formula, system, method, remark, vibrational frequency in the harmonic approximation [cm^-1]
amorphous SiO₂ with 4.1 OH/nm², "band of the C-C stretch of CH3 bonded to C (mixed with the N-C stretch of CH3 bonded to N; one mode per cell) at the reacting site before the step O-H* + O-Hf(NEtMe)3* → (O)2Hf(NEtMe)2* + HNEtMe (earlier: Hf(NEtMe)4 binds at O-H and loses NEtMe as HNEtMe), cell covering 1.5 square nanometres", r2SCAN+rVV10, "such values missed their lab check in r2SCAN+rVV10; one small patch, and a learned potential made the glass", 1037